r²SCAN predicts that BeCo₈LaSi₄ (space group #140) has a calculated electronic band gap of 0.00 eV.